* KNi2F6 in Fm-3m: DFT-r2SCAN magnetic moment per atom 0.33 μ_B/atom
* ZrCuSiAs-type SrFeAsF: DFT-r2SCAN E_form -2.03 eV/atom
* ZnBe2WN4 in P-42m: DFT-r2SCAN E_form -0.72 eV/atom
* Mn2TaMoO6 in R3: r2SCAN+U calculated lowest direct bandgap 2.97 eV